Simulation summary

- an O vacancy with added N near the interface of amorphous SiO2 on amorphous InGaZnO4, 1.3 Å into the amorphous InGaZnO4 from interface 1: HISS (remark: one site in one model; a metastable level in HSE06; the same calculation in HSE06 missed its lab check) thermodynamic charge-state transition energy (+1/0) measured from the valence band top of amorphous InGaZnO4 1.46 eV
- near-interfacial V_O defect containing 2 added H atoms, a-Al2O3 on a-InGaZnO4, 1.5 Å from interface 1 on the amorphous InGaZnO4 side: HSE06 (remark: one site in one model; a metastable level; the passivant doesn't stay bonded at the defect; this method missed its lab check) thermodynamic charge-state transition energy (+3/+2) measured from the valence band top of amorphous InGaZnO4 1.18 eV